Crystal; Space group; Case; Method; Remark; Energy of substitution [eV]
CaZn2Ga3; P6/mmm; Al substituting for Zn, 1 in 12; SevenNet-l3i5 (machine-learned potential); -; 0.0
Sc4BBr3Cl2; P-1; Se substituting for Br (site 1 of 2), 1 in 9; DFT (LDA); doubtful: it includes the strain energy of another functional's geometry; 0.8
perovskite AlTi3C; -; substitutional Ge on the Ti site (Ge_Ti), 1 of 24 replaced; DFT-PBEsol; -; 2.8
zirconium titanium vanadium nitride (ZrTiVN3); P3m1; substitutional Ta on the Zr site (Ta_Zr), 1 of 4 replaced; DFT (LDA); doubtful: it includes the strain energy of another functional's geometry; 1.3